Simulation summary

1. WTe2, sheet, -1.6% biaxial strain in its plane: SevenNet-0 (machine-learned potential) E_strained − E_unstrained 4.187 meV/atom, average in-plane stress (tensile positive) -1.183 N/m